Calculated properties

- elementary step CH3OH* ⟶ CH3O* + H* on an Ir(111) surface precovered with hexafluoroacetylacetonate at 1.9 nm⁻², 1.61 nm² cell, hfac: hexafluoroacetylacetonate: harmonic transition-state theory on optB88-vdW//rev-vdW-DF2 (remark: the same calculation in rev-vdW-DF2 missed its lab check on clean surfaces' barriers; the barrier may be too high, as the path starts above the reactants' lowest state) log10 of the forward rate constant in s⁻¹ at 200 °C 3.0, log10 of the forward rate constant in s⁻¹ at 300 °C 4.7, log10 of the forward rate constant in s⁻¹ at 400 °C 5.9, log₁₀(k_−1/s⁻¹), reverse step, per site with θ = 1 for each reacting adsorbate, T = 300 °C 7.1
- initially bare tetragonal SrTiO3(001), TiO2-ended, after replacing 5.0 O per nm² by S, reaction O(surface) + 1/2 S2(g) → S(surface) + 1/2 O2(g), 1.21 nm² cell: r2SCAN+rVV10 (remark: not checked against measurements; a rebuilt layer, which a real surface needn't reach) mean reaction energy between zero coverage and this coverage 1.68 eV
- HF-dosed α-cristobalite SiO2(101) (4.9 nm⁻² HF on a surface with 4.9 nm⁻² F), recoil ejection of H from the surface, kick along the outward normal to the H atom and not to its ligands, which has 1 H-F bond to the surface or its ligands and lies 1.16 Å below the highest atom, 1.63 nm² cell at 0 K: DFT-r2SCAN (remark: not checked against measurements) unrelaxed removal energy of neutral H (all atoms fixed) 6.39 eV
- amorphous multicomponent oxide with In, Ga and Zn cations in a mole ratio of 10:1:1, O atom (of a hydroxyl; neighbours In at 2.16 Å (which has 5 O), In at 2.29 Å (6 O), In at 2.46 Å (6 O); H at 0.972 Å; 0.97 Å from the defect) at interstitial H (charge +1; as a hydroxyl; nearest metals In at 2.7 Å, In at 2.7 Å, In at 2.7 Å, In at 3.2 Å and In at 3.2 Å), 1 eV broadening, energy scale calibrated to ZnO's measured peak: r2SCAN with half a core hole (remark: such values missed their lab check; a learned potential made the glass; the structure isn't a minimum in HSE06) leading-edge position of the O K-edge XAS at σ_abs = 0.25 Mb 533.64 eV, center of gravity of the O K-edge absorption from 528 to 548 eV 539.69 eV, energy position of peak 1 of 2 in the O K-edge X-ray absorption near-edge structure 537.4 eV, absorption peak position E_peak at the O K edge (peak 2 of 2) 543.2 eV
- Ge(111), with one H on each top Ge atom, etch step (*Ge)3Ge(CH3) + H2O(g) → (*Ge)2Ge(CH3)(OH) + *GeH (H2O breaking the Ge-Ge back bond), 1.25 nm² cell: transition-state theory on HSE06-D3(BJ)//r2SCAN+rVV10 with a ωB97M-V cluster correction (remark: r2SCAN+rVV10 missed its lab check on barriers) base-10 logarithm of the reaction rate in s⁻¹ per unoccupied site, starting from the gaseous reactant at 1 Torr and 25 °C -34.1, base-10 logarithm of the reaction rate in s⁻¹ per unoccupied site, starting from the gaseous reactant at 1 Torr and 250 °C -18.8, base-10 logarithm of the reaction rate in s⁻¹ per unoccupied site, starting from the gaseous reactant at 1 Torr and 600 °C -10.5, log₁₀ of the surface reaction rate constant k (s⁻¹) from the adsorbed state at 25 °C -28.2
- the gas-phase ligand exchange ZrHCl3 + SiH4 → ZrH2Cl2 + SiH3Cl: transition-state theory with Eckart tunneling on CCSD(T)//ωB97X-D3(BJ) (remark: not checked against measurements; its basis overbinds saddles with such heavy atoms, so the barrier is probably too low) log10 k at 100 °C (high-pressure limit, k in cm³ molecule⁻¹ s⁻¹) -28.1, log10 k at 200 °C (high-pressure limit, k in cm³ molecule⁻¹ s⁻¹) -25.0, log10 k at 300 °C (high-pressure limit, k in cm³ molecule⁻¹ s⁻¹) -23.0, log10 k at 400 °C (high-pressure limit, k in cm³ molecule⁻¹ s⁻¹) -21.5
- CoSi [P213], (110) surface, B20 structure, 15.5 Å slab, relaxed in the 1×1 cell, cut between atomic planes 0.39 Å apart, with Si outermost on both sides: DFT-r2SCAN (remark: r2SCAN probably overstates the clean faces' magnetism) vacuum work function 5.0 eV [measured: CoSi (P213): work function 4.87 eV (polycrystal)]
- antipolar orthorhombic (Pbca) ZrO2 with Ge on 6.25% of the cation sites and Ti on 6.25% of the cation sites, stress-free, one quasi-random Zr28Ge2Ti2O64 cell: r2SCAN+rVV10 average volume per cation 32.97 Å³